trigonal Ta2CrC3 (P-3m1), neutral Cr on the Ta site (Cr_{Ta}) (site 1 of 3), 48-atom supercell, elemental reference states
functional: SevenNet-l3i5 (machine-learned potential)
ΔEf: 1.67 eV

tetragonal Sc4MoAl3 (I4/mmm), neutral Sc on the Al site (Sc_{Al}) (8-fold site), 32-atom supercell, elemental reference states
functional: r2SCAN
ΔEf: 1.78 eV